First-principles data

GGA-PBEsol gives the monoclinic W-Mo compound W₅Mo (100) surface [C2/m, no. 12] (14.2 Å film) (remark: doubtful: this method may have relaxed the cell to another structure than the given one) a vacuum work function of 4.3 eV.
r²SCAN gives the monoclinic Pt-Ni-Ga compound Pt₂Ni₈Ga (110) surface [C2/m, no. 12] (10.4 Å film) a vacuum work function of 4.8 eV.
GGA-PBEsol predicts that Co substituting for Nb in Nb2O5 [C2/m] (25% Co) has a cell length a of 8.041 Å, a b of 6.651 Å and a length of lattice vector c of 5.273 Å.
rVV10 gives monoclinic vanadium tin platinum sulfide (VSn₂PtS₈) [Cm, no. 8] a net magnetic moment μ of 0.1 μB/atom.